Simulation summary

compound, functional, result
"film of Pd(111) [Fm-3m] on SiO2(10-10) [P3_221], lattice match 3", r²SCAN+rVV10, shortest distance across the interface 2.13 Å
film of Hf3AlN(001) [Cmcm] on K2Se(110) [Fm-3m], r²SCAN+rVV10, shortest distance across the interface 2.66 Å; interface dipole Δ 1.75 eV